DFT results

an N dangling-bond site backed by two Si with H added, close to the Si3N4/polar-Al0.25Ga0.75N interfaces (5.3 Å into the a-Si3N4 layer from interface 1 with the (0001) metal face of Al0.25Ga0.75N) was studied in DFT-r2SCAN (remark: one site in one model; a lower structure may be missing; a form with H as a separate proton is probably lower; not checked against measurements), where its binding energy of H referenced to interstitial H (5.7 Å into the amorphous Si3N4), Fermi energy at the VBM of Al0.25Ga0.75N, positive = bound equals -0.66 eV.